Q: What does DFT-PBEsol give for the (001) surface of Mg2Au9 [C2/m] (6.2 Å film)?
A: The surface energy γ is 1.28 J/m2.

Q: What does OFR2 give for the (10-10) surface of ScTi2Zn6 [P6/mmm] (12.7 Å film)?
A: The work function Φ is 4.52 eV.